Computed values

r²SCAN on r²SCAN+rVV10 geometries predicts that a surface O atom (bonded to Al, and to Si of the adsorbate; level with the adsorbate-free surface's top heavy atom) beside intact adsorbed SiF4 on amorphous Al2O3 with 7.2 F atoms/nm² (areal coverage of 0.90 per square nanometer) (remark: one small patch, and a learned potential made the glass; the surface is metastable, as it has a lower form; at best metastable, as a reacted form is lower; a bond of the surface opens) has an atoms-in-molecules (AIM) charge on O in the ground state of -1.60 e and a Bader charge of O with the core hole (hole charge included) of -0.86 e.
r2SCAN meta-GGA predicts that a B–As defect pair (BSi–AsSi) in alpha-quartz SiO2 (charge state 0) has a Bader charge of one O atom 0.7 Å from the defect center of -1.17 e, a Bader charge of one O atom 2.0 Å from the defect center of -1.61 e, a Bader charge on a single O atom at 2.4 Å from the defect centre, the lower of 2 distinct values there of -1.60 e, a Bader charge on a single O atom at 2.4 Å from the defect centre, the higher of 2 distinct values there of -1.35 e, a Bader charge of one O atom 2.5 Å from the defect center of -1.60 e and a Bader charge of one O atom 2.7 Å from the defect center of -1.35 e.